Crystal  Symmetry  System  Theory  Remark  Result
Au adatom on free-standing 1H-WS$_{2}$ monolayer with a WS_6 vacancy, one W removed with all six nearest S  -  at the site where it adsorbs  r²SCAN+rVV10  -  q$_{Bader}$(Au) -0.78 e; local magnetic moment on the Au atom from Hirshfeld partitioning 0.04 μB; total spin moment M$_{tot}$ 1 μB; closest Au–W distance 2.96 Å
Rh  #225  Au_Rh at the unstable stacking fault along the 1/6[11$\bar{2}$] slip path on (111)  r2SCAN meta-GGA  -  Bader charge on Au at the site closest to the fault plane -0.28 e; d$_{min}$(Au–X) at the site nearest the fault plane, X = any neighboring atom 2.687 Å; QTAIM charge of Au at a site remote from the fault -0.27 e; shortest interatomic distance to Au at a site far from the fault 2.728 Å; relaxation volume Ω$_{rel}$ in the bulk-like region distant from the fault 3.6 Å3
tungsten silicide (WSi$_{2}$)  #139  Au at the Si position (Au$_\text{Si}$)  r2SCAN meta-GGA  -  Au Bader charge -1.00 e; local magnetic moment on Au 0.0 μB; Ω$_{rel}$ 7.7 Å3; nearest Au–Si separation 2.57 Å; nearest Au–W separation 2.69 Å
Au atom adsorbed on free-standing graphene containing a divacancy with 4 N-for-C substitutions around its edge  -  at the site where it adsorbs  r²SCAN+rVV10  -  q$_{Bader}$(Au) 1.07 e; local magnetic moment on the Au atom from Hirshfeld partitioning 0.00 μB; total spin moment M$_{tot}$ 0 μB; closest Au–N distance 1.96 Å
Ir  #225  Au_Ir at the unstable stacking fault along the 1/6[11$\bar{2}$] slip path on (111)  r2SCAN meta-GGA  -  Bader charge on Au at the site closest to the fault plane -0.13 e; d$_{min}$(Au–X) at the site nearest the fault plane, X = any neighboring atom 2.723 Å; QTAIM charge of Au at a site remote from the fault -0.12 e; shortest interatomic distance to Au at a site far from the fault 2.76 Å; relaxation volume Ω$_{rel}$ in the bulk-like region distant from the fault 2.9 Å3
intermetallic NiAl  #221  vacancy-mediated migration of Au, substitutional on the Ni site, paired with V_Ni  r2SCAN meta-GGA  -  net atomic charge of Au from Bader analysis, lowest-energy state -2.70 e; magnetic moment of Au in the lowest-energy state 0.0 μB; relaxation volume in the lowest-energy state 6.1 Å3; shortest Au-Al distance in the lowest-energy state 2.57 Å; shortest Au-Ni distance in the lowest-energy state 2.85 Å
Au adatom on a free-standing 1H-MoS$_{2}$ monolayer with a nearest-neighbour S divacancy in the top layer  -  relaxed adsorption configuration, approached from below  r²SCAN+rVV10  -  q$_{Bader}$(Au) 0.11 e; local magnetic moment on the Au atom from Hirshfeld partitioning 0.04 μB; total spin moment M$_{tot}$ 1 μB; closest Au–S distance 2.24 Å
Cu  Fm-3m  Au on Cu's site at the top of the slip by 1/6[11-2] on (111)  r2SCAN meta-GGA  -  Bader charge on Au at the site closest to the fault plane -0.58 e; d$_{min}$(Au–X) at the site nearest the fault plane, X = any neighboring atom 2.55 Å; QTAIM charge of Au at a site remote from the fault -0.58 e; shortest interatomic distance to Au at a site far from the fault 2.588 Å; relaxation volume Ω$_{rel}$ in the bulk-like region distant from the fault 7.0 Å3
titanium silicide (TiSi$_{2}$)  #70  Au at the Ti position (Au$_\text{Ti}$)  r2SCAN meta-GGA  -  Au Bader charge -0.90 e; local magnetic moment on Au 0.0 μB; Ω$_{rel}$ 3.6 Å3; nearest Au–Si separation 2.63 Å; nearest Au–Ti separation 3.20 Å
Al  #225  substitutional Au solute on the Al site at a coherent (111) twin boundary  r²SCAN (VASP)  -  Bader charge on Au at the site closest to the fault plane -2.4 e; distance from Au on the site closest to the fault plane to its nearest Al neighbor 2.824 Å; Au off-site displacement (site nearest the fault plane) 0.00 Å; QTAIM charge of Au at a site remote from the fault -2.4 e; distance from Au to its nearest Al neighbor in the bulk-like region far from the fault 2.823 Å; distance of the Au atom from its ideal site in the bulk-like region far from the fault 0.00 Å
lone Au atom on a substrate-free pristine 1H-NbS$_{2}$ single layer  -  at the site where it adsorbs  rev-vdW-DF2  -  q$_{Bader}$(Au) 0.24 e; local magnetic moment on the Au atom from Hirshfeld partitioning 0.00 μB; total spin moment M$_{tot}$ 0 μB; closest Au–S distance 2.47 Å; closest Au–Nb distance 2.92 Å
intermetallic TiAl$_{3}$  #139  vacancy-mediated migration of Au, substitutional on the Al site, paired with V_Al  r2SCAN meta-GGA  -  net atomic charge of Au from Bader analysis, lowest-energy state -2.59 e; magnetic moment of Au in the lowest-energy state 0.01 μB; relaxation volume in the lowest-energy state -1.1 Å3; shortest Au-Al distance in the lowest-energy state 2.68 Å; shortest Au-Ti distance in the lowest-energy state 2.81 Å
Au on Ru's site in amorphous Ru37Ta37N26  -  mean over sites  r2SCAN meta-GGA  a learned potential made the glass  q$_{Bader}$(Au) -0.89 e; Bader atomic volume of Au 19.2 Å3; Au magnetic moment 0.0 μB; distance from Au to its nearest neighbor 2.63 Å
Au adatom on free-standing O-doped 1H-MoTe$_{2}$ monolayer (one upper-face Te replaced by O)  -  as adsorbed, incident from above  r²SCAN+rVV10  -  q$_{Bader}$(Au) -0.20 e; local magnetic moment on the Au atom from Hirshfeld partitioning 0.43 μB; total spin moment M$_{tot}$ 1 μB; closest Au–Te distance 2.76 Å
single interstitial Au atom in a-Ni$_{50}$Zr$_{50}$  -  starting positions at the largest voids, after relaxation, mean over sites  r2SCAN meta-GGA  a learned potential made the glass  Bader charge of Au at the saddle point of the lowest-barrier hop -1.47 e; V$_{B}$(Au) at the TS of the lowest-E$_{a}$ hop 24.2 Å3; Au magnetic moment at the saddle point of the easiest hop 0.0 μB; nearest-neighbour distance of Au at the saddle point of the lowest-barrier hop 2.57 Å
single interstitial Au atom in a-Ti$_{42}$C$_{17}$N$_{41}$  -  starting positions at the largest voids, after relaxation, mean over sites  r2SCAN meta-GGA  a learned potential made the glass  Bader charge of Au at the saddle point of the lowest-barrier hop -0.21 e; V$_{B}$(Au) at the TS of the lowest-E$_{a}$ hop 23.1 Å3; Au magnetic moment at the saddle point of the easiest hop 0.0 μB; nearest-neighbour distance of Au at the saddle point of the lowest-barrier hop 2.23 Å
Ta2N  P-31m  Au migration by the interstitial mechanism  r2SCAN meta-GGA  -  net atomic charge of Au from Bader analysis, lowest-energy state -1.56 e; magnetic moment of Au in the lowest-energy state 0.0 μB; relaxation volume in the lowest-energy state 23.3 Å3; shortest Au-Ta distance in the lowest-energy state 2.36 Å; shortest Au-N distance in the lowest-energy state 2.93 Å
one Au atom on free-standing monolayer 1H-MoSe2 with two Se vacancies, one in each face and as close as they can be  -  where it lands  r²SCAN+rVV10  -  q$_{Bader}$(Au) -0.25 e; local magnetic moment on the Au atom from Hirshfeld partitioning 0.03 μB; total spin moment M$_{tot}$ 1 μB; closest Au–Mo distance 2.71 Å